compound & symmetry & system & method & remark & result \\
\hline
Ni3PtGeSi3 & Pm & -1% (001) biaxial strain & DFT-PBEsol & - & volume 12.8 Å³/atom \\
GaAlIn2As4 & P3m1 & - & DFT-PBEsol & - & lattice constant a 4.147 Å; lattice constant c 13.67 Å; density 5.105 g/cm³; mean distance to the nearest neighbour 2.507 Å; shortest distance from As to its first shell of neighbours 2.460 Å; longest distance from As to its first shell of neighbours 2.634 Å \\
Mg3ZnSe4 & P-43m & - & PET-OMat-S (machine-learned potential) & without LO-TO splitting & top optical phonon 298 cm-1 \\
CrZnHgO4 & P4_322 & - & PBE+U & - & net moment 0.29 μB/atom \\
1T-TiTe2 & P-3m1 & - & optB88-vdW & - & density of states within about 0.2 eV of the Fermi level 0.448 states/eV per atom; mean Fermi velocity 3.698 10⁵ m/s \\
Sn2SiGeO8 & Pmmm & +0.5% uniaxial strain along [100] & DFT-r2SCAN & - & hole mass (harmonic mean over directions) 1.731 m_e; energy relative to the unstrained cell 0.256 meV/atom; uniaxial stress, positive in tension 1.828 GPa \\
MoS2 & - & 2D slab, under an in-plane biaxial strain of +4.5% & revTPSS & - & electron affinity 4.88 eV \\
SiGeO4 & F-43m & - & DFT-r2SCAN & - & energy of formation -2.34 eV/atom \\
Al2AsSb & R3m & - & DFT-r2SCAN & - & volume 26.1 Å³/atom \\
NiCr3O6 & R3 & - & DFT-PBE & not the ground state & volume 9.8 Å³/atom \\
SnTiZr2S8 & C2/c & - & DFT-HSE06 & doubtful: it includes the strain energy of another functional's geometry & energy relative to the C2/m order with 67% unlike pairs -4.956 meV/atom \\
NiPtGe2 & Pmc2_1 & +3.6% (001) biaxial strain & DFT-PBE & - & lattice constant a 3.727 Å; lattice constant b 6.279 Å; lattice constant c 5.397 Å; density 10.49 g/cm³; mean distance to the nearest neighbour 2.445 Å; shortest distance from Ge to its first shell of neighbours 2.431 Å \\
NiIrGe & P6_3/mmc & - & DFT-PBEsol & - & energy of formation -0.16 eV/atom \\
Al3LuO6 & R3 & - & DFT-r2SCAN & - & volume 9.5 Å³/atom \\
α-Al2O3 & R-3c & at p = 15 GPa & DFT (LDA) & - & lowest optical phonon at the zone centre (negative if imaginary) 333.6 cm⁻¹ \\
Ni2CoSi6 & Immm & +2% [010] uniaxial strain & r2SCAN+rVV10 & - & density of states within about 0.2 eV of the Fermi level 0.126 states/eV per atom \\